Calculated properties

According to r²SCAN, ZnAg4Ca5(110) surface [P4/mmm, No. 123] (10.3 Å film) has a γ_surf of 0.68 J/m². At the CHGNet 0.3.0 (machine-learned potential) level, tetragonal double perovskite TaHoBa2O6(100) surface (5.9 Å film) (remark: doubtful) shows a γ_surf of 0.78 J/m². At the PET-OMat-S (machine-learned potential) level, ordered BaSe0.5Te0.5(110) surface [P4/mmm, No. 123] (16.9 Å film) shows a γ_surf of 0.24 J/m². According to HISS, In2AgNaTe4(100) surface [I-42m, No. 121] (16.0 Å film) (remark: doubtful: it includes the strain energy of another functional's geometry) has a γ_surf of 0.54 J/m². According to r²SCAN, NiMg2Si(10-10) surface [P63/mmc, No. 194] (7.1 Å film) has a γ_surf of 1.49 J/m². At the vdW-DF-cx level, PtMgAs(110) surface [F-43m, No. 216] (12.8 Å film) (remark: doubtful: it includes the strain energy of another functional's geometry) shows a γ_surf of 1.09 J/m². At the PBEsol+D3(BJ) level, ordered GaP0.4Sb0.6(100) surface [Imm2, No. 44] (4.1 Å film) (remark: doubtful: it includes the strain energy of another functional's geometry) shows a γ_surf of 0.77 J/m². According to r²SCAN, InTi3(100) surface [I4/mmm, No. 139] (8.0 Å film) has a γ_surf of 1.79 J/m². At the PET-OMat-S (machine-learned potential) level, SnTiS2Se2(110) surface [Imm2, No. 44] (10.2 Å film) shows a γ_surf of 0.21 J/m². According to r²SCAN, Cu3NiCo(11-20) surface [R3m, No. 160] (5.0 Å film) has a γ_surf of 2.13 J/m². According to GAM, Ag5Au(10-10) surface [P-62m, No. 189] (12.9 Å film) (remark: doubtful: it includes the strain energy of another functional's geometry) has a γ_surf of 0.71 J/m². At the AM05 level, Y4N2S2Se(010) surface [C2/m, No. 12] (7.6 Å film) (remark: doubtful: it includes the strain energy of another functional's geometry) shows a γ_surf of 1.15 J/m². According to LDA, pyrite-type PbO2(110) surface (7.6 Å film) (remark: doubtful: it includes the strain energy of another functional's geometry) has a γ_surf of 1.20 J/m². According to r²SCAN, Al4Ir5W(110) surface [P4/mmm, No. 123] (6.2 Å film) has a γ_surf of 2.52 J/m². At the r²SCAN level, Al2MgB6(10-10) surface [P6/mmm, No. 191] (18.2 Å film) shows a γ_surf of 2.80 J/m². At the PBEsol level, Bi2ZnO6(10-10) surface [P-31m, No. 162] (9.5 Å film) shows a γ_surf of 1.52 J/m². At the r²SCAN+SOC level, Mo2W3Nb(101) surface [P4/mmm, No. 123] (12.0 Å film) (remark: doubtful: it includes the strain energy of another functional's geometry) shows a γ_surf of 3.62 J/m². At the PBEsol level, Al2PN(010) surface [Cm, No. 8] (5.2 Å film) shows a γ_surf of 1.29 J/m². At the PET-OMat-S (machine-learned potential) level, the (110) surface of Ru4PdSi5 [P4/mmm] (6.2 Å film) shows a γ_surf of 1.23 J/m². At the HSE06 level, TaZrHf2Si2(110) surface [Fmm2, No. 42] (8.9 Å film) (remark: doubtful: it includes the strain energy of another functional's geometry) shows a γ_surf of 2.50 J/m². At the rev-vdW-DF2 level, ZnZr2Si(010) surface [Amm2, No. 38] (7.6 Å film) (remark: doubtful: it includes the strain energy of another functional's geometry) shows a γ_surf of 2.25 J/m². According to r²SCAN, NbVO4(010) surface [Pbcn, No. 60] (17.2 Å film) (remark: doubtful: the cells may differ in a second way, such as a distortion that only some of them made, so their differences needn't come from the stated change) has a γ_surf of 1.69 J/m². According to PBEsol+SOC, IrUSi3(100) surface [I4mm, No. 107] (4.1 Å film) has a γ_surf of 1.61 J/m². At the LDA level, Ag5F3Br2(100) surface [C2/m, No. 12] (20.6 Å film) (remark: doubtful: it includes the strain energy of another functional's geometry) shows a γ_surf of 0.43 J/m².